* NiB₃ (Fmmm): r²SCAN magnetic moment 0.00 μB per atom
* RbSc₂PS₂ (P3̄m1): r2SCAN+rVV10 V/N 22.2 Å^3/atom
* CuBeTiPN₄ (I4̄): r²SCAN shear modulus 90 GPa, Young's modulus E 235 GPa
* CBi₂ (P3̄): r2SCAN+rVV10 formation energy 0.07 eV per atom
* PbZrS3 (Pnma), (001) surface: r²SCAN surface formation energy 0.14 J m-2
* Ga₃TiO₆ (C2/m): r2SCAN+U+rVV10 theoretical smallest direct band-gap energy E_g,dir 2.76 eV
* Rb2KI2 (P4/nmm): rev-vdW-DF2 formation energy -1.20 eV per atom
* V5S8 (C2/m): HSE06 theoretical E_g 0.98 eV
* LaMoN₃ (011) surface (Pna2₁): r²SCAN (remark: may be polar) surface formation energy 0.96 J m-2
* MoNSeO₇ (P2₁/c): r2SCAN+rVV10 V/N 14.3 Å^3/atom
* Au3IrOF4 (P1): r²SCAN crystallographic density D_x 11.29 g/cm3, formation energy with respect to competing phases 19 meV/atom, energy of cohesion 3.59 eV per atom, density of states at the Fermi level 0.27 per eV per atom
* BiCuInSe₄ (R3̄m): r2SCAN+rVV10 crystallographic density D_x 6.70 g/cm3, formation energy with respect to competing phases 22 meV/atom, energy of cohesion 3.32 eV per atom, density of states at the Fermi level 0.14 per eV per atom
* Mg₂Ge₂Te₃ (R3̄m): optB86b-vdW V/N 27.9 Å^3/atom
* CsBiMoSe5 (Pmna): r²SCAN formation energy -0.61 eV per atom
* CaC2 (P-1), (1-21) surface: r²SCAN surface formation energy 0.74 J m-2
* Co₂IrO₄ (Imma): r2SCAN+U theoretical smallest direct band-gap energy E_g,dir 0.20 eV
* La₅YGe₄ (Cc): r²SCAN (remark: the magnetic order is undecided) magnetic moment 0.00 μB per atom
* Mn2TiO6 (Pc): r²SCAN shear modulus 127 GPa, Young's modulus E 323 GPa
* Zr₃Nb₂Sn₂Si (Cmcm): r²SCAN formation energy -0.62 eV per atom
* Nb₃V₂Ge (C2): r²SCAN V/N 15.9 Å^3/atom
* Al₃B (R3̄m): r²SCAN V/N 13.5 Å^3/atom
* Mo4RhB4 (C2/m): r²SCAN formation energy -0.47 eV per atom
* Ga₂RuOS₂ (Cm): r2SCAN+rVV10 site magnetic moment (max.) 0.64 μ_B, saturation magnetic polarisation J_s 0.00 T, absolute spin polarisation at the Fermi level 0.00 %, min(E_non-FM) − E_FM -21 meV per magnetic atom
* K₂Bi₃Sc₂TiOs₃O₁₈ (P3): HSE06 formation energy -1.76 eV per atom